Within r2SCAN on r2SCAN+rVV10 geometries, the reaction Sn-O + H2O → Sn-OH + H-O of one molecule with one Sn-O bond in amorphous SnO2 (at one 2.05 Å bond picked for a low transition state, with the attacked Sn bonded to 5 O, and the leaving O to 3 Sn at angles of 106° and 126° to the bond) (remark: not checked against measurements; a learned potential made the glass; other bonds change too; the search is unsure in glasses with a metal) is found to have a pre-reactive complex energy relative to the separated reactants (free molecule and empty glass) of -0.54 eV.
The reaction Si-O + H2 → Si-H + H-O of one molecule with one Si-O bond in Si30B8O72 model of borosilicate glass with four B for every 15 Si (for one reaction site picked to give a low-energy transition state, where O joining 1 B and 1 Si at 136° is displaced from Si bonded to 4 O, breaking a 1.62 Å bond) was studied in PBE0-D3(BJ) on r2SCAN+rVV10 geometries (remark: not checked against measurements; the glass is a bond-switching model), where its pre-reactive complex energy relative to the separated reactants (free molecule and empty glass) equals -0.14 eV.